Calculated properties

When the Sc–vacancy complex (Sc_Al–V_N) in AlN (charge-state-specific ground-state geometry) is calculated with DD-r²SCAN (remark: not checked against measurements), the lowest principal value of the elastic dipole (positive if it expands the crystal) (charge 0) is 1.0 eV, the middle principal value of the elastic dipole (positive if it expands the crystal) (charge 0) is 7.0 eV and the highest principal value of the elastic dipole (positive if it expands the crystal) (charge 0) is 12.7 eV.